r²SCAN gives the (001) surface plane of monoclinic calcium gallate (P2_1) a surface energy of 1.1 J/m2.

r²SCAN predicts that the (10-12) surface plane of hexagonal ZnZr4N3 (P6_3/mmc) has a surface energy of 2.0 J/m2.

r2SCAN+rVV10 gives the (10-2) surface plane of monoclinic NaSbP2S6 (P2_1) a surface energy of 0.3 J/m2.

r²SCAN predicts that the (11-22) surface plane of hexagonal molybdenum phosphide has a surface energy of 2.2 J/m2.

r2SCAN+rVV10 predicts that the (111) surface plane of vysotskite (palladium sulfide) has a surface energy of 1.2 J/m2.

r²SCAN predicts that the (130) surface of V6SiC4 (Cmcm) has a surface energy of 1.7 J/m2.

r²SCAN predicts that the (11-20) surface of Zr5Sn3C (P63/mcm) has a surface energy of 1.5 J/m2.

r²SCAN gives the (101) surface plane of tetragonal MnPt4 (I4/m) a surface energy of 2.0 J/m2.

r²SCAN predicts that the (001) surface plane of orthorhombic Zn8In8Al7BO32 (Fmm2) has a surface energy of 1.2 J/m2.

r²SCAN predicts that the (100) surface of Hf6Rh7Ga16 (Fm-3m) has a surface energy of 1.6 J/m2.

r²SCAN predicts that the (001) surface plane of tetragonal Sc16MgAl47 (I4/mmm) has a surface energy of 1.5 J/m2.

r2SCAN+D4 gives the (013) surface plane of orthorhombic Bi2S2ICl (Pmm2) a surface energy of 0.2 J/m2.

r²SCAN gives the (170) surface plane of orthorhombic Fe3Pd8 (Cmmm) a surface energy of 1.9 J/m2.

r2SCAN+rVV10 gives the (100) surface plane of cubic barium zinc tungstate (Fm-3m) a surface energy of 1.4 J/m2.

r²SCAN predicts that the (111) surface of RuZn6 (Fm-3m) has a surface energy of 1.1 J/m2.

r2SCAN+rVV10 predicts that the (112) surface plane of monoclinic Zr5N2 (C2/c) has a surface energy of 2.1 J/m2.